Computed values

Task: estimate the harmonic transition-state theory on r2SCAN+rVV10//rev-vdW-DF2 result for the splitting of an adsorbed O2 molecule into 2 O adatoms on O-precovered Ru(0001), initial O coverage 11.8 nm⁻² (surface cell area 1.02 nm²) (remark: the same calculation in rev-vdW-DF2 missed its lab check on clean surfaces' barriers; any barrier to entering the layer is left out).
Answer: log10 of the unblocked reaction probability per gas-surface encounter at 300 °C (no blocking by the layer) 0.0

Task: estimate the harmonic transition-state theory on rev-vdW-DF2 result for the reaction MoCp(CO)2(NO)* → MoCp(CO)(NO)* + CO* on Mo(110) precovered with 11.4 O per nm² (surface cell area 1.75 nm²) (remark: this method missed its lab check on clean surfaces' barriers; the layer has a lower arrangement that the search missed; the barrier may be too high, as the path starts above the reactants' lowest state; the layer rearranges into a higher form than its reference, and a lower one may exist).
Answer: log10 of the unblocked reaction probability per gas-surface encounter at 300 °C (no blocking by the layer) 0.0

Q: What does harmonic transition-state theory on r2SCAN+rVV10//rev-vdW-DF2 give for the reaction Rh(C2H4)2(Cp)* → Rh(C2H4)(Cp)* + C2H4* on Rh(111) precovered with 10.2 O per nm² (surface cell area 1.57 nm²) (remark: the same calculation in rev-vdW-DF2 missed its lab check on clean surfaces' barriers; any barrier to entering the layer is left out; the slab's lower magnetic state isn't used; may be too fast, as any rise to the separated fragments isn't counted)?
A: The log10 of the unblocked reaction probability per gas-surface encounter at 300 °C (no blocking by the layer) is 0.0.

Task: estimate the harmonic transition-state theory on rev-vdW-DF2 result for the dissociation of adsorbed N2H4 into adsorbed NH2NH and H on the Ir(111) surface precovered with 1.2 MeCp ligands per nm² (surface cell area 1.61 nm²) (remark: this method missed its lab check on clean surfaces' barriers; any barrier to entering the layer is left out).
Answer: log10 of the unblocked reaction probability per gas-surface encounter at 300 °C (no blocking by the layer) 0.0

Q: What does harmonic transition-state theory on optB88-vdW//rev-vdW-DF2 give for the reaction Ti(CH3)2Cp2* → Ti(cyclo[CCHCHCHCH])(CH3)2(Cp)* + H* on Si-terminated C54-TiSi2(111) precovered with 17.6 Ti per nm² (1.82 nm² cell) (remark: the same calculation in rev-vdW-DF2 missed its lab check on clean surfaces' barriers; the program warned about an electronic state; the barrier may be too low, as DFT didn't follow the whole path; may be too fast, as any rise to the separated fragments isn't counted)?
A: The log10 of the reaction probability per incident gas molecule at 300 °C is 0.0.

Task: estimate the harmonic transition-state theory on r2SCAN+rVV10//rev-vdW-DF2 result for the reaction CoCp2* → Co(cyclo[CCHCHCHCH])(Cp)* + H* on Al/Co-terminated CoAl(110) (remark: the same calculation in rev-vdW-DF2 missed its lab check on barriers; the slab's lower magnetic state isn't used).
Answer: log10 of the reaction probability per incident gas molecule at 300 °C 0.0

Task: estimate the harmonic transition-state theory on optB88-vdW//rev-vdW-DF2 result for the reaction Cu(hfac)2* → Cu(hfac)* + hfac* on Al-terminated θ-CuAl2(001) precovered with 0.5 hfac per nm² (1.83 nm² cell, hfac: hexafluoroacetylacetonate) (remark: the same calculation in rev-vdW-DF2 missed its lab check on clean surfaces' barriers; the surface itself rearranges; no saddle was found on the path; may be too fast, as any rise to the separated fragments isn't counted).
Answer: log10 of the unblocked reaction probability per gas-surface encounter at 300 °C (no blocking by the layer) 0.0

Q: What does harmonic transition-state theory on RPBE//rev-vdW-DF2 give for Ta(CH3)3Cl2(ads) → Ta(CH3)2Cl2(ads) + CH3(ads) on TaSi2(10-12) with Si termination?
A: The log10 of the reaction probability per incident gas molecule at 300 °C is -19.3.